We ran rev-vdW-DF2 on SiHI2 adsorbed on a silicon-terminated Mo3Si(110) slab precovered with 5.9 oxygen atoms per nm² (A = 1.35 nm²) (remark: the layer rearranges into a higher form than its reference, and a lower one may exist) and found that its shortest I–Mo bond length between adsorbate and surface is 2.97 angstrom, its shortest Si–Mo bond length between adsorbate and surface is 2.47 angstrom, its r_max(I–Si), adsorbate-internal bonds is 2.67 angstrom and its intra-adsorbate Si–H bond length is 1.51 angstrom.